r²SCAN+rVV10 gives melt-quenched amorphous La2O3-Al2O3-HfO2 (37.6 mol% La2O3 and 22.4 mol% Al2O3, balance HfO2) (remark: a learned potential made the glass) a mass density of 6.31 g/cc.
r²SCAN+rVV10 gives amorphous Ge29Se71 (remark: a learned potential made the glass) a mass density of 4.091 g/cc, an E of 13.692 GPa, a mean coordination number of 2.583, a mean bond length ⟨d⟩ of 2.377 Å and an energy of formation ΔEf of -0.179 eV/atom.
r²SCAN+rVV10 gives amorphous Si18Ge13Se47Te22 (remark: a learned potential made the glass) a mass density of 4.149 g/cc, an E of 15.962 GPa, a mean coordination number of 2.650, a mean bond length ⟨d⟩ of 2.420 Å and an energy of formation ΔEf of -0.219 eV/atom.
r²SCAN+rVV10 predicts that melt-quenched amorphous Al0.69Si0.31OxNy (N/(N+O) = 0.32) (remark: a learned potential made the glass) has a mass density of 3.05 g/cc.